r²SCAN+rVV10 predicts that one N2 molecule in amorphous Sc2O3 (at one cell's bottleneck, in a ring of 5 Sc and 5 O atoms, centred 1.63 Å from the nearest atom of the undisturbed glass, closest contact N to O 2.22 Å) (remark: a learned potential made the glass; bonds of the glass change; for the intact gas, which may also react with the glass; a lower path may be missing) has a length of the hop over the barrier of 3.8 Å, a largest net move of an atom of the glass in the hop over the barrier of 2.1 Å, a barrier of that single hop from its shallower side (at coarser settings) of 1.32 eV and a barrier of that single hop from its deeper side (at coarser settings) of 2.82 eV.
r2SCAN meta-GGA predicts that C_O in A-type La2O3 (net spin 1 μB at charge +5 and 0 μB at charge +4, in a metastable form at charge +5) (remark: it has rearranged away from the named sites; one charge is never the lowest (negative U); an unsure charge correction; one charge would lose its carrier to a band) has a mass-weighted displacement ΔQ between the charge states (+5/+4) of 3.23 amu^½ Å and a largest displacement of an atom between the charge states (+5/+4) of 0.20 Å.
a collision-limit estimate on CCSD(T)//PBE0-D3(BJ) gives the gas-phase reaction [In(OMe)]2 → 2 In(OMe) (remark: not checked against measurements) a log10 of an upper bound on the high-pressure rate constant in s⁻¹ (200 °C) of 0.8.
B2GP-PLYP-D3(BJ)//ωB97X-D3(BJ) gives the gas-phase dissociation Zr(vinyl)(NMe2)3 → Zr(vinyl)(NMe2)2 + NMe2 (remark: not checked against measurements) a bond dissociation energy at 0 K of 3.90 eV.